TiN(001)/m-HfO2(010)/TiN(001) stack with 7.5 extra O atoms per nm², O atom (bonded to 1 Al at 1.87 Å and 3 Hf at 2.18 to 2.21 Å; bonded to the added Al; 4.4 Å into the monoclinic HfO2(010) from the electrode's outer plane) at Al on Hf's site (3.4 Å into the monoclinic HfO2(010) from the electrode's outer plane) in a stack / PBEsol ΔSCF on r2SCAN geometries (remark: atoms' shifts narrowly missed their lab check; one small model of the interface; the oxide's binding energies are probably too high) / core-level O 1s binding energy (from the Fermi level, calibrated to one measured line): 531.11 eV
bare Si(100), with buckled dimers (p(2×2)), O atom (bonded to C and Ti, and to Si of the surface; one of 2 alike) of intact adsorbed Ti(OMe)4, coverage 0.85 per nm² / HSE06 ΔSCF on r2SCAN+rVV10 geometries (remark: its lab check passed, but had no case like this) / core-level O 1s binding energy (from the vacuum level of the adsorbate-free surface, calibrated to one measured line): 537.94 eV
α-cristobalite SiO2(101) with 4.9 single silanols per nm², surface O atom (bonded to H and Si, and to Al of the adsorbate; level with the adsorbate-free surface's top heavy atom) beside intact adsorbed AlHMe2, coverage 0.61 per nm² / r2SCAN ΔSCF on r2SCAN+rVV10 geometries (remark: its lab check passed, but had no case like this) / core-level O 1s binding energy (from the vacuum level of the adsorbate-free surface, calibrated to one measured line): 539.91 eV / core-level O 1s binding-energy shift (relative to the substrate's own line): 1.94 eV / initial-state part of the O 1s shift (relative to the substrate's own line): 1.59 eV / final-state (screening) part of the O 1s shift (relative to the substrate's own line): 0.35 eV
clean (100)-oriented MgO surface, surface O atom (bonded to H and 5 Mg; donating an H bond to S; 0.1 Å above the adsorbate-free surface's top heavy atom) beside reacted H2S (split into SH (on Mg) and H (on O)), coverage 0.71 per nm² / PBEsol ΔSCF on r2SCAN+rVV10 geometries (remark: its lab check passed, but had no case like this; other products may be lower) / core-level O 1s binding energy (from the vacuum level of the adsorbate-free surface, calibrated to one measured line): 535.69 eV / core-level O 1s binding-energy shift (relative to the substrate's own line): 1.65 eV